Calculated properties

Calculations on Nb substituting for Zr (site 2 of 4) in Zr8C3N5 (Cmm2) (12.5% Nb) with rSCAN yield an electronic DOS in a window of about ±0.4 eV centered on the Fermi energy of 0.267 states/eV per atom.
Calculations on the Al3AsSb2 (0 1 0) surface (Imm2) (6.4 Å film) with r2SCAN meta-GGA yield an ionization potential of 5.39 eV.
Calculations on ZrBeSi (P63/mmc) with DFT (PBEsol) yield a V/N of 14.3 Å3/atom.
Calculations on BVS4 (I-4) with DFT (PBEsol) yield a lattice parameter along the a axis of 5.056 Å and a c-axis length of 9.089 Å.